Crystal  Space group  Case  Method  Remark  Result  experimental value
monoclinic PtNbSe₂Te₂  P2/m  -  optB88-vdW  -  density of states N(E) averaged over approximately EF ± 0.2 eV 0.694 states/eV per atom  -
orthorhombic ordered W₀.₅Mo₀.₅S₃  Pmma  -  DFT (r2SCAN)  -  density of states N(E) averaged over approximately EF ± 0.4 eV 0.238 states/eV per atom  -
hexagonal IrLi  P6̄m2  -  revTPSS  -  density of states N(E) averaged over approximately EF ± 0.2 eV 0.632 states/eV per atom  -
trigonal ordered Cd₀.₅Hg₀.₂₅Zn₀.₂₅Se  P3m1  -  SevenNet-0 (machine-learned potential)  -  lowest zone-center optical phonon frequency (negative if imaginary) 23.77 cm^-1  -
cubic AlTlLi₂  Fm3̄m  -  DFT (PBE)  doubtful  ⟨vF⟩ 12.16 10⁵ m/s  -
trigonal Mo₂ZrO₈  P3̄m1  -  HSE06@PBE  -  calculated bandgap energy 4.91 eV  -
triclinic ordered Sb₂Se₀.₅Te₂.₅  P1  -0.5% biaxial strain in the (010) plane  DFT (LDA)  -  strain energy Es 0.313 meV per atom; mean in-plane stress (negative in compression) -0.331 GPa  -
monoclinic Sn₂In₃AuAg₂  Pm  -  SevenNet-l3i5 (machine-learned potential)  -  mean atomic volume 24.7 Å3/atom  -
rock-salt LiBr  -  -  hybrid DFT (HSE06)  -  calculated bandgap energy 6.12 eV  band gap = 7.9 eV
rhombohedral NiCo₃Si₄  R3  -  DFT (PBEsol)  -  density of states N(E) averaged over approximately EF ± 0.2 eV 0.403 states/eV per atom  -
half-Heusler FeNbSb  -  -  PET-OMat-S (machine-learned potential)  -  bulk modulus K 145 GPa  -
rhombohedral ordered Sc₀.₄In₀.₂Al₀.₄N  R3̄m  R-3m order with 0% unlike pairs  DFT (PBEsol)  -  calculated bandgap energy 1.35 eV  -
trigonal CrNb₃Ti₂N₆  P3m1  -  SevenNet-l3i5 (machine-learned potential)  -  mean atomic volume 10.1 Å3/atom  -
cubic TiMg₄SiO₈  F4̄3m  -  DFT (r2SCAN)  doubtful  electron effective mass m* 3.98 m0  -
tetragonal VZrC₂  P4/mmm  on the lattice of ZrTaC2  DFT (r2SCAN)  -  density of states N(E) averaged over approximately EF ± 0.2 eV 0.530 states/eV per atom; ⟨vF⟩ 3.780 10⁵ m/s  -
Ti4CN3  C2/m  -  MACE-MPA-0 (machine-learned potential)  -  formation energy from the elements -1.59 eV atom⁻¹  -
KCrO2  C2/m  +1% biaxial strain in the (100) plane  PET-OMat-S (machine-learned potential)  -  strain energy Es 1.563 meV per atom; mean in-plane stress (negative in compression) 1.958 GPa  -
trigonal Ca₃SiTe  P3m1  on the lattice of Ca3SiSe  DFT (PBE)  -  calculated minimum direct band gap 0.708 eV  -
Zn2STe  R3m  -  DFT (LDA)  -  mean atomic volume 22.5 Å3/atom  -
NbZr2SiO8  P-4m2  -  MACE-MPA-0 (machine-learned potential)  without LO-TO splitting  highest-frequency Γ mode without LO–TO splitting 713 cm^-1  -
PdNi3Ge2Si2  Pm  -  DFT (PBE)  -  density of states N(E) averaged over approximately EF ± 0.2 eV 0.313 states/eV per atom  -
trigonal Ti₂LuScO₆  P3̄m1  +1.6% biaxial strain in the (10-10) plane  DFT (PBE)  -  magnetic moment 0.11 Bohr magnetons per atom  -
α-Sn2P2O7  P21/c  -  HSE06@PBE  -  calculated minimum direct band gap 4.339 eV  -
trigonal ZnCoO₂  P3m1  -3% biaxial strain in the (0001) plane  PW91  not the ground state  magnetic moment 0.73 Bohr magnetons per atom  -